First-principles data

When a HfZrO4(0 1 0) slab in Pmmn, No. 59 (thickness t = 7.1 Å) is calculated with PBEsol, the electron affinity is 2.37 eV.
We ran PBEsol on a platinum-on-lithium substitution in LiMgVO4 in Cmcm, No. 63 (site fraction 1/4) and found that its net spin moment of the cell is 0.996 μB and its largest spin moment on one atom is 0.310 μB.